First-principles data

Within r2SCAN meta-GGA, hexagonal MgYZn(20-21) surface in P-62m is found to have a surface formation energy of 1.19 J m⁻².
Within r2SCAN+rVV10, Hg2CdI6 in C2/c is found to have a net magnetic moment μ of 0.00 μ_B/atom.
Within the study of adsorption in HSE06 (starting from r2SCAN's structures), rhombohedral B<sub>2</sub>CaO<sub>6</sub>Sn(01-12) surface in R-3 is found to have a ΔE<sub>ads</sub>(OH) at the HSE06 level of 1.62 eV.
Within r2SCAN meta-GGA, Au<sub>3</sub>Zn (R2) is found to have an enthalpy of formation of -0.15 eV/atom.
Within RPBE, orthorhombic Ge<sub>2</sub>Pt<sub>3</sub> in Pnma is found to have a RPBE-calculated hydrogen adsorption energy ΔE_H* of -0.22 eV and a ΔE_H* − ΔE_S* (RPBE) of 0.21 eV.
Within r2SCAN+D4, monoclinic SSeSi in P2<sub>1</sub>/c is found to have a layer exfoliation energy of 13.1 meV/Å^2 and an E<sub>exf</sub> (no vdW term) of 3.45 meV/Å^2.
rhombohedral Sb<sub>2</sub>Te<sub>3</sub> was studied in r2SCAN+U+rVV10, where its calculated band gap E<sub>g</sub> equals 0.29 eV. Measurements on it find a band gap of 0.3 eV (300 K).
Within r2SCAN meta-GGA, tetragonal Bi<sub>2</sub>FeO<sub>6</sub> in P4<sub>2</sub>/mnm is found to have a theoretical density of 8.06 g/cm3, an E<sub>compound</sub> − E<sub>competing</sub> phases of 78 meV/atom, a cohesive energy of 4.05 eV/atom and a DOS at E<sub>F</sub> of 0.23 per eV per atom.
MnGe2 in I4/mcm was studied in r2SCAN meta-GGA, where its bulk modulus K equals 88 GPa.
Within r2SCAN meta-GGA, IrIn6 in P4/mmm is found to have a net magnetic moment μ of 0.00 μ_B/atom.
Within r2SCAN+rVV10, orthorhombic B<sub>4</sub>SmTa in Pbam is found to have a Wulff-averaged surface energy of 2.65 J m⁻², a surface area fraction of the dominant form on the equilibrium crystal shape of 28 %, a flatness of the Wulff construction of 1.03, an elongation of the equilibrium crystal shape of 1.05, an equilibrium crystal shape (ECS) sphericity Ψ of 0.95 and a 5 nm particle formation energy of -0.439 eV/atom.
Within r2SCAN meta-GGA, half-Heusler GaLiSn(331) surface in F-43m is found to have a surface formation energy of 0.82 J m⁻².
Within r2SCAN+rVV10, rhombohedral Ba<sub>4</sub>CeO<sub>6</sub> in R-3c is found to have a shear modulus μ of 32 GPa and a Young's modulus of 86 GPa.
Within r2SCAN meta-GGA, VCrCo6 in P-6m2 is found to have a cell volume per atom of 10.9 Å³ per atom.
tetragonal La<sub>2</sub>O<sub>5</sub>Pd<sub>2</sub> in P4<sub>2</sub>/m was studied in HSE06 hybrid DFT, where its calculated band gap E<sub>g</sub> equals 2.86 eV.
monoclinic As<sub>4</sub>Si<sub>3</sub> in Cm (no spin) was studied in r2SCAN meta-GGA, where its cell volume per atom equals 21.6 Å³ per atom.